First-principles data

hexagonal tantalum nitride(101̄2) surface (P6₃/mmc)
functional: DFT-r2SCAN
surface energy γ: 1.74 J m-2

monoclinic Na₂CdGe₂Se₆ (Cc), interstitial silver atom
functional: r2SCAN+rVV10
remark: may include the filling of a band
binding energy for single-Ag insertion: -1.21 eV

Cu2In2Se3S (C2)
functional: HSE06+D3
net spin moment: 0.00 Bohr magnetons per atom

hexagonal LaAg₂Ga₃(202̄1) surface (P6/mmm)
functional: DFT-r2SCAN
work function Φ: 3.79 eV

triclinic Mn₅Si₄O₁₄ (P1̄)
functional: r2SCAN+U
maximum on-site magnetic moment: 4.21 μB
magnetization: 0.00 T
energy advantage of parallel spin alignment over the best alternative arrangement: -16 meV per magnetic atom

orthorhombic LaYO3 (Pnma)
functional: r2SCAN+U ΔSCF, scaled to measurement
est. first 4f-to-5d transition energy of Ce(III) in absorption: 3.80 eV

monoclinic Li₄Mn₂Si₃O₁₀ (C2/c)
functional: r2SCAN+U
shear modulus: 45 GPa
Young's modulus E: 115 GPa

orthorhombic Hf₃PdN (Cmcm)
functional: DFT-r2SCAN
volume: 16.4 A^3/atom

triclinic Dy₁₂Ge₅S₂₈ (P1)
functional: r2SCAN+rVV10
K_0: 74 GPa

triclinic NiIr₇N₁₆ (P1)
functional: HSEsol
volume: 8.7 A^3/atom

orthorhombic Ca₂NiPtP₂ (Pmc2₁), along: 0 0 1
functional: DFT-r2SCAN
ideal tensile strength: 7.6 GPa
tensile strain at maximum stress: 6 %

Ag8Zn3NiSc4F28 (P-1)
functional: DFT-r2SCAN
remark: the magnetic order is undecided
maximum on-site magnetic moment: 1.72 μB
magnetization: 0.04 T
energy advantage of parallel spin alignment over the best alternative arrangement: 0.0 meV per magnetic atom